When monoclinic B$_2$Nb$_2$O$_7$S [Cm] ((010) plane strained biaxially by -2%) is calculated with DFT-PBEsol, the volume per atom is 9.7 Å^3/atom.

When monoclinic AlO$_6$Sr$_2$Ta [C2/m] (uniaxial strain ε = +3% along [010]) is calculated with DFT-PBEsol, the strain energy E$_s$ is 8.792 meV/atom and the longitudinal stress in uniaxial tension (+) or compression (−) is 8.068 GPa.

We ran DFT-PBEsol on cubic B$_6$La [Pm$\bar{3}$m] and found that its lowest optical phonon frequency at Γ (imaginary shown as negative) is 186.3 1/cm.

When PdInSn2 [P-3m1] is calculated with TPSS, the volume per atom is 24.2 Å^3/atom.

We ran DFT-PBE on trigonal As$_2$O$_6$Pb [P$\bar{3}$1m] and found that its volume per atom is 13.2 Å^3/atom.

When GaAlN2 [P3m1] (+0.75% biaxial strain in the (0001) plane) is calculated with DFT-PBE, the volume per atom is 11.3 Å^3/atom.

When cubic CrS$_2$ [Fd$\bar{3}$m] ((001) plane strained biaxially by +3%) is calculated with DFT-PBEsol, the net magnetization is 0.67 Bohr magnetons per atom.

When trigonal Cd$_2$S$_3$SeZn$_2$ [P3m1] ((0001) plane strained biaxially by +1.5%) is calculated with HSE06@PBE, the calculated minimum direct band gap is 1.774 eV.